r²SCAN gives an O vacancy adjacent to C at the O position (V_O–C_O) in alpha-Al2O3 (space group R-3c) (charge +2, atom: O with 1 C at 1.75 Å and 4 Al at 1.85 to 2.24 Å, 1.7 Å from the defect) a ground-state q_Bader(O) of -1.44 e and a shift in the QTAIM atomic charge of O from its value in the defect-free crystal of 0.23 e.